DFT results

- rhombohedral Sc4PdCu2Zn in R-3m: r²SCAN imaginary part of the interband dielectric function at 3 eV 7.9, imaginary part of the interband dielectric function at 5 eV 9.7
- MoPd2Cu in P4/mmm: r²SCAN imaginary part of the interband dielectric function at 0.5 eV 66, imaginary part of the interband dielectric function at 0.75 eV 60, imaginary part of the interband dielectric function at 1 eV 44, imaginary part of the interband dielectric function at 1.25 eV 39, imaginary part of the interband dielectric function at 1.5 eV 27, imaginary part of the interband dielectric function at 2 eV 29
- tetragonal Sr2PdZn3Ge4 in P-4m2: r²SCAN imaginary part of the interband dielectric function at 0.5 eV 72, imaginary part of the interband dielectric function at 0.75 eV 45, imaginary part of the interband dielectric function at 1 eV 41, imaginary part of the interband dielectric function at 1.25 eV 18, imaginary part of the interband dielectric function at 1.5 eV 9.8, imaginary part of the interband dielectric function at 2 eV 8.4
- rhombohedral lutetium in R-3m: r²SCAN imaginary part of the interband dielectric function at 3 eV 13, imaginary part of the interband dielectric function at 5 eV 3.3
- Pu3SnH in Pm-3m: r²SCAN imaginary part of the interband dielectric function at 0.5 eV 21, imaginary part of the interband dielectric function at 0.75 eV 16, imaginary part of the interband dielectric function at 1 eV 25, imaginary part of the interband dielectric function at 1.25 eV 27, imaginary part of the interband dielectric function at 1.5 eV 23, imaginary part of the interband dielectric function at 2 eV 23
- Mg4Pd5Sn6 in R3m: r²SCAN imaginary part of the interband dielectric function at 3 eV 7.6, imaginary part of the interband dielectric function at 5 eV 5.8
- tetragonal Mg8ZnIn5 in I-4: r²SCAN imaginary part of the interband dielectric function at 3 eV 5.6, imaginary part of the interband dielectric function at 5 eV 1.2
- tetragonal Ba2RhPd3Sb4 in P-4m2: r²SCAN imaginary part of the interband dielectric function at 3 eV 7.5, imaginary part of the interband dielectric function at 5 eV 8.0
- orthorhombic vanadium in Fddd: r²SCAN imaginary part of the interband dielectric function at 0.5 eV 49, imaginary part of the interband dielectric function at 0.75 eV 40, imaginary part of the interband dielectric function at 1 eV 34, imaginary part of the interband dielectric function at 1.25 eV 32, imaginary part of the interband dielectric function at 1.5 eV 28, imaginary part of the interband dielectric function at 2 eV 27
- Y2In2Al in P4/mbm: r²SCAN imaginary part of the interband dielectric function at 3 eV 12, imaginary part of the interband dielectric function at 5 eV 7.1
- cubic BaMg3Pt in Pm-3m: r²SCAN imaginary part of the interband dielectric function at 0.5 eV 20, imaginary part of the interband dielectric function at 0.75 eV 16, imaginary part of the interband dielectric function at 1 eV 7.4, imaginary part of the interband dielectric function at 1.25 eV 5.8, imaginary part of the interband dielectric function at 1.5 eV 8.2, imaginary part of the interband dielectric function at 2 eV 15
- HfZr6Zn2 in P-1: r²SCAN imaginary part of the interband dielectric function at 0.5 eV 121, imaginary part of the interband dielectric function at 0.75 eV 75, imaginary part of the interband dielectric function at 1 eV 53, imaginary part of the interband dielectric function at 1.25 eV 38, imaginary part of the interband dielectric function at 1.5 eV 31, imaginary part of the interband dielectric function at 2 eV 22
- Ca3Pd12Bi in P4/mmm: r²SCAN imaginary part of the interband dielectric function at 3 eV 12, imaginary part of the interband dielectric function at 5 eV 6.4
- L21 YbAu2In: r²SCAN imaginary part of the interband dielectric function at 3 eV 3.0, imaginary part of the interband dielectric function at 5 eV 6.9
- LaYPd in P21/c: r²SCAN imaginary part of the interband dielectric function at 3 eV 7.7, imaginary part of the interband dielectric function at 5 eV 5.9
- Sc2InN in R-3m: r²SCAN imaginary part of the interband dielectric function at 0.5 eV 21, imaginary part of the interband dielectric function at 0.75 eV 25, imaginary part of the interband dielectric function at 1 eV 12, imaginary part of the interband dielectric function at 1.25 eV 12, imaginary part of the interband dielectric function at 1.5 eV 13, imaginary part of the interband dielectric function at 2 eV 13
- Ba2Ir3AuSn4 in P-4m2: r²SCAN imaginary part of the interband dielectric function at 3 eV 7.1, imaginary part of the interband dielectric function at 5 eV 6.3
- orthorhombic ScMgZn10 in Pmmm: r²SCAN imaginary part of the interband dielectric function at 0.5 eV 77, imaginary part of the interband dielectric function at 0.75 eV 59, imaginary part of the interband dielectric function at 1 eV 40, imaginary part of the interband dielectric function at 1.25 eV 32, imaginary part of the interband dielectric function at 1.5 eV 29, imaginary part of the interband dielectric function at 2 eV 27
- hexagonal Zr4GaAsN2 in P-6m2: r²SCAN imaginary part of the interband dielectric function at 0.5 eV 56, imaginary part of the interband dielectric function at 0.75 eV 43, imaginary part of the interband dielectric function at 1 eV 35, imaginary part of the interband dielectric function at 1.25 eV 26, imaginary part of the interband dielectric function at 1.5 eV 24, imaginary part of the interband dielectric function at 2 eV 21
- Ni7Pd in P-6m2: r²SCAN imaginary part of the interband dielectric function at 3 eV 11, imaginary part of the interband dielectric function at 5 eV 5.2
- ScTiGa in P4/nmm: r²SCAN imaginary part of the interband dielectric function at 0.5 eV 26, imaginary part of the interband dielectric function at 0.75 eV 28, imaginary part of the interband dielectric function at 1 eV 34, imaginary part of the interband dielectric function at 1.25 eV 35, imaginary part of the interband dielectric function at 1.5 eV 34, imaginary part of the interband dielectric function at 2 eV 14
- hexagonal LaAgIn in P-6m2: r²SCAN imaginary part of the interband dielectric function at 3 eV 8.4, imaginary part of the interband dielectric function at 5 eV 5.2
- tetragonal La2Pd4AgP3 in P-4m2: r²SCAN imaginary part of the interband dielectric function at 3 eV 13, imaginary part of the interband dielectric function at 5 eV 7.5
- rhombohedral CaPdPt2 in R-3m: r²SCAN imaginary part of the interband dielectric function at 0.5 eV 72, imaginary part of the interband dielectric function at 0.75 eV 54, imaginary part of the interband dielectric function at 1 eV 44, imaginary part of the interband dielectric function at 1.25 eV 29, imaginary part of the interband dielectric function at 1.5 eV 36, imaginary part of the interband dielectric function at 2 eV 22